Calculated properties

Within r2SCAN, a (210) slab of Al1 Cu1 Zn1 in F-43m, #216 is found to have a work function of 4.19 eV.
Within r2SCAN, a (01-13) slab of N3 Sr1 Zr2 in P-3m1, #164 is found to have a work function of 2.45 eV.
A (110) slab of Fe1 Ga2 Mn1 in P4/mmm, #123 was studied in r2SCAN, where its work function equals 4.07 eV.
A (13-3) slab of C3 N3 Ta5 in C2/m, #12 was studied in PBEsol, where its work function equals 3.70 eV.
Within r2SCAN, a (22-1) slab of Hf1 W7 in C2/m, #12 is found to have a work function of 4.71 eV.
Within r2SCAN, the (11-20) surface of Ba4CuZn3Si19 in R3c is found to have a work function of 3.79 eV.
Within r2SCAN, the (010) surface of Li3Ta8Os3Ir5Sn5Ge3 in Pmm2 is found to have a work function of 4.18 eV.
A (20-21) slab of Ga1 Mo5 in P-3m1, #164 was studied in r2SCAN, where its work function equals 3.83 eV.
A (0001) slab of K1 N1 O2 Zr2 in P-6m2, #187 was studied in r2SCAN, where its work function equals 2.65 eV.
Within PBEsol, the (01-12) surface of Sc6Hf21C25 in R-3m is found to have a work function of 4.23 eV.
Within PBEsol, a (331) slab of Mg1 Rh2 Zr1 in Fm-3m, #225 is found to have a work function of 4.02 eV.
Within r2SCAN, the (21-30) surface of Nb3Mo2Ge3C in P63/mcm is found to have a work function of 4.57 eV.
Within r2SCAN, a (110) slab of Cu1 Ga2 Mg1 in Pnma, #62 is found to have a work function of 4.15 eV.
A (101) slab of Ac1 Ge2 Ru2 in Fddd, #70 was studied in r2SCAN, where its work function equals 3.77 eV.
A (11-20) slab of As1 Fe3 Ga1 Ta2 in R3m, #160 (nonmagnetic calculation) was studied in r2SCAN, where its work function equals 4.39 eV.
Within r2SCAN, a (110) slab of Al1 Re1 Si1 in I4mm, #107 is found to have a work function of 4.39 eV.
Within r2SCAN, a (0001) slab of Au3 C2 Ti3 in R-3m, #166 is found to have a work function of 3.63 eV.
Within r²SCAN+rVV10, a (10-10) slab of Ag2 Ni1 Sn3 in P63/mmc, #194 (nonmagnetic calculation) is found to have a work function of 4.45 eV.
Within r2SCAN, a (010) slab of Ge4 Ti5 in Pnma, #62 is found to have a work function of 4.97 eV.
A (0001) slab of C2 In2 Ti3 in P-3m1, #164 was studied in r2SCAN, where its work function equals 4.14 eV.
Within r2SCAN, the (10-12) surface of MgRh2Ga in P63/mmc is found to have a work function of 4.33 eV.
Within r2SCAN, a (001) slab of Ac2 N1 Te1 in P4/nmm, #129 is found to have a work function of 1.42 eV.
Within r2SCAN, a (10-11) slab of B1 Pt4 Sm1 in P6/mmm, #191 is found to have a work function of 4.38 eV.
A (001) slab of Au4 Na1 Y2 in I4/mmm, #139 was studied in r2SCAN, where its work function equals 2.03 eV.
Within r2SCAN, the (10-10) surface of Al3VN4 in P63/mmc is found to have a work function of 3.10 eV.
Within r2SCAN, a (112) slab of Co4 Mn1 Ta1 Ti2 in P4/mmm, #123 is found to have a work function of 4.40 eV.
A (101) slab of Ga4 Hf1 V2 in I4/mmm, #139 was studied in r2SCAN, where its work function equals 4.61 eV.
The (110) surface of ZrPt in Cmcm was studied in r2SCAN, where its work function equals 4.34 eV.
The (221) surface of Zr2N in P42/mnm was studied in r2SCAN, where its work function equals 3.15 eV.
A (21-30) slab of Ba1 Pd5 in P6/mmm, #191 was studied in r2SCAN, where its work function equals 3.60 eV.
The (001) surface of Sn2Se3 in C2/m was studied in r²SCAN+rVV10, where its work function equals 4.92 eV.
Within r2SCAN, a (001) slab of Cu1 Pt2 Sr3 in Pnma, #62 is found to have a work function of 2.87 eV.